## BaPdSiGe2 (I4mm), +3% biaxial strain in the (100) plane, other dimensions held
PBEsol results
N(E) within ~0.2 eV of E_F: 0.397 states/eV per atom
total energy per atom referenced to zero strain: 20.30 meV atom⁻¹
mean in-plane stress σ_∥ (positive = tensile): 4.859 GPa

## ZrTiGe2As2 (P4mm, no. 99)
r2SCAN results
N(E) within ~0.2 eV of E_F: 0.349 states/eV per atom
isotropic shear modulus μ (Hill approximation): 78.56 GPa
Young's modulus E in the Hill approximation: 193.0 GPa
elastic constant C11: 236.6 GPa
elastic constant C12: 64.67 GPa
elastic constant C13: 57.11 GPa

## InCu2Sr2 (Immm, no. 71)
HSE06 results
N(E) within ~0.2 eV of E_F: 0.383 states/eV per atom

## Rh2TaHf3 (P4/mmm, no. 123)
PBEsol results
N(E) within ~0.2 eV of E_F: 0.653 states/eV per atom
free-carrier plasma energy averaged over all directions: 4.689 eV
ab-plane unscreened plasma frequency: 5.481 eV
unscreened plasma frequency along c: 2.419 eV
direction-averaged ρλ: 11.54 10⁻¹⁶ Ω m²
product of resistivity and electron mean free path in the ab plane: 8.459 10⁻¹⁶ Ω m²

## Ti2O (Pnnm)
SCAN+rVV10 results
N(E) within ~0.2 eV of E_F: 0.339 states/eV per atom

## Pd7V (I4/mmm, no. 139), uniaxial strain ∥ [110]: -1%
rVV10 results
N(E) within ~0.2 eV of E_F: 1.063 states/eV per atom

## Ta2W (P-1, no. 2)
HISS results
N(E) within ~0.2 eV of E_F: 0.697 states/eV per atom

## indium(I) sulfide (In2S) (R-3m, no. 166)
BLYP results
remark: doubtful: it relaxed to a cell whose proportions differ from the given one's by over 8%
N(E) within ~0.2 eV of E_F: 0.048 states/eV per atom